Q: What does r²SCAN give for YCuAs2 (space group P4/nmm)?
A: The interband ε2 (0.5 eV) is 25, the interband ε2 (0.75 eV) is 19, the interband ε2 (1 eV) is 12, the interband ε2 (1.25 eV) is 11, the interband ε2 (1.5 eV) is 11 and the interband ε2 (2 eV) is 12.

Q: What does r²SCAN give for ZnSnO3 (space group Pnma)?
A: The formation energy is -1.70 eV/atom.

Q: What does r²SCAN give for monoclinic CaIrZnSn (space group C2/m, monoclinic)?
A: The volume is 21.1 Å³/atom.

Q: What does r2SCAN+rVV10 give for monoclinic Ba₂TiTe₄ (space group P2₁/m, monoclinic)?
A: The electrons per atom (filled shells, Ba 5p) is 6.0, the band centre from the valence band top (filled shells, Ba 5p) is -13.12 eV, the electrons per atom (filled shells, Ti 3d) is 2.8, the band centre from the valence band top (filled shells, Ti 3d) is -1.62 eV, the electrons per atom (filled shells, Te 5s) is 1.8 and the band centre from the valence band top (filled shells, Te 5s) is -10.08 eV.

Q: What does r²SCAN give for tetragonal Cu₂Au₄Ga (space group I4/mmm, tetragonal)?
A: The mean Bader basin volume (Cu) is 11.3 Å³, the mean Bader basin volume (Au) is 20.4 Å³ and the mean Bader basin volume (Ga) is 11.3 Å³.

Q: What does r²SCAN give for rhombohedral Mg₂Co₃Sn (space group R3̄m, rhombohedral)?
A: The formation energy is 0.00 eV/atom.

Task: estimate the r²SCAN result for cubic La₃FeSn (space group Pm3̄m, cubic).
Answer: states at the Fermi level 0.45 per eV per atom

Task: estimate the r²SCAN result for monoclinic LaPd₃Zn₉ (space group C2/m, monoclinic).
Answer: colour CIELAB (L*) 83, colour CIELAB (a*) 0.00, colour CIELAB (b*) 6 and colour CIELAB (C*) 6

Q: What does r²SCAN give for trigonal RbK₂H₃ (space group P3̄m1, trigonal)?
A: The volume is 24.1 Å³/atom.

Q: What does r²SCAN give for tetragonal Ti₅NiZn₄ (space group P4/mmm, tetragonal)?
A: The magnetisation is 0.23 T and the spin polarisation at Fermi level is 1 %.

Q: What does r²SCAN give for orthorhombic CaMgB₁₄ (space group Imma, orthorhombic)?
A: The energy above hull is 22 meV/atom, the cohesive energy is 5.92 eV/atom and the density is 2.75 g/cm³.

Task: estimate the r2SCAN+rVV10 result for Fe-57 Moessbauer spectrometry of orthorhombic FeZr₆Cl₁₄ (space group Cmce, orthorhombic).
Answer: isomer shift against α-iron (Fe) -1.07 mm/s, quadrupole splitting (Fe) -0.07 mm/s, field gradient Vzz (Fe) -0.40 ×10²¹ V/m² and field gradient's asymmetry (Fe) 0.87

Task: estimate the r2SCAN+rVV10 result for C10H10BrNO3S (space group P-1).
Answer: quadrupole coupling size (S) 8.67 MHz, highest NQR line (S) 4.34 MHz, field gradient Vzz (Br) 73.8 ×10²¹ V/m², field gradient's asymmetry (Br) 0.10, quadrupole coupling size (Br) 551 MHz and highest NQR line (Br) 276 MHz

Task: estimate the r²SCAN result for orthorhombic Am₂Nb₂O₇ (space group Cmc2₁, orthorhombic).
Answer: calculated band gap 0.00 eV

Task: estimate the r²SCAN result for orthorhombic Sr₆CuZn (space group Amm2, orthorhombic).
Answer: magnetisation 0.001 T and spin polarisation at Fermi level 4 %

Q: What does r²SCAN give for cubic Fe₄RhPt (space group F4̄3m, cubic)?
A: The formation energy is -0.09 eV/atom.

Task: estimate the r2SCAN+rVV10 result for triclinic C₃₀H₃₂N₆NiO₄P₂S₄ (space group P1̄, triclinic).
Answer: net magnetic moment 0.03 μB/atom

Task: estimate the r2SCAN+U result for triclinic CaCr₂(P₂O₇)₂ (space group P1, triclinic).
Answer: bulk over shear modulus 1.56, longitudinal sound speed 7.10 km/s, transverse sound speed 4.18 km/s, mean sound speed 4.63 km/s, Debye temperature 607 K and minimum lattice thermal conductivity 1.7 W/(m K)

Q: What does r2SCAN+rVV10 give for rhombohedral NiPdTe₆ (space group R3̄, rhombohedral)?
A: The colour CIELAB (L*) is 88, the colour CIELAB (a*) is -2, the colour CIELAB (b*) is 1 and the colour CIELAB (C*) is 2.

Q: What does r²SCAN give for CaYZn4 (space group Immm)?
A: The resistivity times mean free path along worst axis is 18.2 ×10⁻¹⁶ Ω m².

Q: What does r²SCAN give for orthorhombic Na₂AgRhF₈ (space group Cmmm, orthorhombic)?
A: The calculated band gap is 0.27 eV.

Task: estimate the r2SCAN + SOC result for rhombohedral Rb₄Y₃InO₈ (space group R3̄m, rhombohedral).
Answer: valence spin splitting 0.00 meV, valence spin splitting coefficient α 0.00 eV Å, conduction spin splitting 0.00 meV and conduction spin splitting coefficient α 0.00 eV Å

Q: What does r2SCAN+rVV10 shifted to the HSE06 gap give for monoclinic Cs₃PmBi₂Te₆ (space group C2/m, monoclinic)?
A: The refractive index at 589 nm (perpendicular to the ab plane) is 3.18, the refractive index at 589 nm (along b) is 3.86 and the refractive index at 589 nm (along a) is 3.87.

Q: What does r2SCAN+rVV10 give for triclinic BaAg₂SiSe₃S (space group P1, triclinic)?
A: The hole mass (at 15° from [101]) is 0.32 m_e, the hole mass (at 21° from [011]) is 0.37 m_e and the hole mass (at 15° from [110]) is 0.61 m_e.